orthorhombic C11H10Cl2N4OZn (space group Fdd2) | r²SCAN+rVV10 | shortest N–H bond length: 1.02 Å | shortest C–H bond length: 1.08 Å | shortest C–O bond length: 1.22 Å | shortest C–N bond length: 1.34 Å | dNN(C–C): 1.38 Å | shortest Zn–N bond length: 2.03 Å
Ti4C2SbTe (space group P-6m2) | r²SCAN | shortest Ti–C bond length: 2.18 Å | shortest Ti–Te bond length: 2.82 Å | shortest Ti–Sb bond length: 2.89 Å
triclinic CsIn2PuBr6 (space group P1) | r²SCAN+U | shortest Pu–Br bond length: 2.86 Å | shortest In–Br bond length: 3.03 Å | shortest Cs–Br bond length: 3.54 Å
tetragonal LaYPd5Si2 (space group P4/mmm) | r²SCAN | dNN(Si–Si): 2.33 Å | shortest Pd–Si bond length: 2.42 Å | shortest La–Pd bond length: 2.97 Å | shortest Y–Pd bond length: 3.17 Å
ScIrIn5 (space group P4/mmm) | r²SCAN | shortest Ir–In bond length: 2.74 Å | dNN(In–In): 3.00 Å | shortest Sc–In bond length: 3.14 Å
monoclinic CrPt8Ga2 (space group C2/m) | r²SCAN | shortest Pt–Ga bond length: 2.52 Å | shortest Cr–Pt bond length: 2.65 Å
orthorhombic BiIrS (space group Pca2_1) | r²SCAN | shortest Ir–S bond length: 2.42 Å | shortest Bi–S bond length: 2.62 Å
triclinic C16H17NO5S (space group P-1) | r²SCAN+rVV10 | shortest C–H bond length: 1.08 Å | shortest C–N bond length: 1.16 Å | shortest C–O bond length: 1.21 Å | dNN(C–C): 1.34 Å | shortest O–S bond length: 1.48 Å
Sr4CaMg (space group C2/c) | r²SCAN | dNN(Mg–Mg): 3.54 Å | shortest Sr–Mg bond length: 3.60 Å | shortest Sr–Ca bond length: 3.95 Å
orthorhombic Ti3CBi (space group Cmcm) | r²SCAN | shortest Ti–C bond length: 2.13 Å | shortest Ti–Bi bond length: 2.93 Å
orthorhombic KNiUS3 (space group Cmcm) | r²SCAN | shortest Ni–S bond length: 2.26 Å | shortest U–S bond length: 2.67 Å | shortest K–S bond length: 3.23 Å
PbHgNpCl6 (space group P-31c) | r²SCAN+rVV10 | shortest Np–Cl bond length: 2.62 Å | shortest Pb–Cl bond length: 2.89 Å | shortest Hg–Cl bond length: 3.37 Å